* OH-terminated α-cristobalite SiO$_{2}$(101) with 4.9 single Si-OH groups per nm², band of the O-H stretch of hydrogen-bonded OH bonded to Si (one mode per cell) at the reacting site after the step In-O-H* + HfCl4 → In-O-HfCl3* + HCl (earlier: InMe3 binds at O-H and loses Me as CH4, then H2O replaces the grafted group's Me with OH, releasing CH4 (twice)), 1.6 nm² surface cell: r2SCAN+rVV10 (remark: not checked against measurements; the product may have lower forms) infrared intensity per cell for polarization perpendicular to the surface 400 km/mol
* cubic cobalt metal (No. 225), $\mathrm{Br_{i}}$, FM, p_HBr = p_H$_{2}$ = 1 bar, compound phases excluded: r2SCAN on rescaled RPBE geometries (remark: not checked against measurements; the small cell strains the interstitial, raising its energy; this functional tends to overestimate metals' moments) log10 of the bromine solubility (atoms per host atom) at 100 °C -107.8, log10 of the bromine solubility (atoms per host atom) at 400 °C -61.8, log10 of the bromine solubility (atoms per host atom) at 800 °C -40.3
* (111) surface of germanium with one F atop every top-layer Ge atom, etch step (*Ge)GeF3 + F(g) → *Ge• + GeF4(g) (F• breaking the last Ge-Ge back bond; once the site has reacted with 2 F2), 1.25 nm² supercell: r2SCAN+rVV10 (remark: not checked against measurements; an adsorbed atom starts beneath the surface) reaction energy from the separated reactants to the separated products -3.09 eV
* alpha-aluminum(III) oxide (No. 167), $\mathrm{Pd_{Al}}$, charge 0, spin 1/2, about C1 symmetry, nucleus: Al with 6 O at 1.85 to 1.98 Å, 2.81 Å from the atom with the most spin: HSE (remark: the isotropic part lacks core polarization) isotropic ²⁷Al HFCC -5.03 MHz, ²⁷Al anisotropic hyperfine constant b (A∥ = a + 2b) 0.62 MHz
* pristine Ru(0001), band of the scissor of CH2 bonded to C and Zn (one mode per cell) at the reacting site before the step ZnEt* → Zn* + Et* (earlier: ZnEt2 dissociates at its bond to Et), 1.0 nm² surface cell: GGA-PBEsol (remark: such values missed their lab check in r2SCAN+rVV10) wave number (harmonic) 1373 1/cm
* N$_{2}$O* → N$_{2}$* + O* on Ir(111) with 9.7 × 10¹⁴ O atoms/cm² present beforehand, supercell area of 1.03 nm²: RPBE//rev-vdW-DF2 (remark: the layer rearranges into a higher form than its reference, and a lower one may exist; the search may have missed a lower arrangement of the layer) reverse barrier height, E$_{b}$,rev, from products at infinite separation on the surface 2.06 eV, transition-state energy relative to the gas-phase reactant 1.49 eV
* hafnium zirconate (No. 7), $\mathrm{Ta_{Hf}}$-$\mathrm{V_{O}}$, polar orthorhombic phase, Hf and Zr in alternate (001) planes, charge -2, spin 1/2, on the O site with 1 Hf and 2 Zr at a mean 2.11 Å, about C1 symmetry, nucleus: Zr with 6 O at 2.03 to 2.31 Å, 3.06 Å from the atom with the most spin: HSE spin density integrated over the atom's Voronoi cell 0.074 electrons, s-projected spin magnetization within the atom's PAW sphere 0.007 electrons, p-orbital spin population in the atom's PAW sphere 0.003 electrons, integrated d spin density inside the atomic PAW sphere 0.034 electrons, f-electron spin density integrated over the atomic PAW sphere 0.001 electrons
* 5-fold site on the ScF$_{3}$(100) surface, ligand transfer F* + AlCl(CH3)2 → Cl* + AlF(CH3)2, which hands Cl to a top Sc atom (originally bonded to 5 F; already with 2 Cl in place of as many F), 1.62 nm² supercell: ωB97M-V//r2SCAN+rVV10 (remark: not checked against measurements; other bonds change too) reaction energy from the separated reactants to the separated products -0.31 eV, E(adsorbed products) − E(separated reactants) -1.56 eV, E$_{des}$(product) 1.26 eV